First-principles data

At the r2SCAN+D4 level, the Ga₃AsSb₂(11-20) surface (P3m1, no. 156) (4.3 Å thick film) shows an electron affinity (EA) of 3.87 eV. At the DFT (PBE) level, a (11-20)-oriented surface of Li₂TaNbO₆ (lithium tantalum niobium oxide) (R-3, no. 148) (7.7 Å thick film) shows an electron affinity (EA) of 4.27 eV. At the HSE06@PBE level, a (11-20)-oriented surface of CdZn₂Te₃ (cadmium zinc telluride) (P3m1, no. 156) (8.9 Å thick film) shows an electron affinity (EA) of 3.46 eV. At the DFT (PBEsol) level, a (11-20)-oriented surface of LiInS₂ (lithium indium sulfide) (R3m, no. 160) (3.8 Å thick film) shows an electron affinity (EA) of 3.42 eV. According to DFT (PBEsol), a sheet of HfZrSn2N4Cl4 has an electron affinity (EA) of 5.62 eV. At the rev-vdW-DF2 level, a sheet of NbS2Cl2 (C2/m) (1 layer) shows an electron affinity (EA) of 4.24 eV. According to DFT (PBEsol), a sheet of CdBr2 has an electron affinity (EA) of 3.95 eV. According to DFT-LDA, a (001)-oriented surface of ZrTiO₄ (zirconium titanium oxide) (P2/c, no. 13) (5.2 Å thick film) has an electron affinity (EA) of 3.42 eV. At the DFT (PBEsol) level, a (11-20)-oriented surface of InAl₄Sb₅ (indium aluminum antimonide) (R3m, no. 160) (4.4 Å thick film) shows an electron affinity (EA) of 3.78 eV. According to rev-vdW-DF2, a sheet of CdPb3O4 (P4mm) (2 layers) (remark: doubtful) has an electron affinity (EA) of 2.88 eV. According to DFT (PBE), the (10-10) surface of MgNiO2 (R-3m) (3.5 Å film) has an electron affinity (EA) of 4.31 eV. According to DFT (PBE), a (11-20)-oriented surface of SnSi₃ (tin silicide) (P3m1, no. 156) (10.1 Å film with H-terminated surfaces) has an electron affinity (EA) of 3.46 eV.